Calculations on a nearest-neighbor C_{O}–Sn_{Ga} pair in monoclinic gallium oxide (in its lowest form at each charge) with DFT-HSE06 (remark: its two charges lie on unlike sites or axes; not checked against measurements) yield a transition level (-1/+1) above Ev of 3.17 eV, a pressure dependence of the (+1/-1) level above EV, d(ET − EV)/dP of 16 meV/GPa and a d[EC − ε(+1/-1)]/dP of 30 meV/GPa.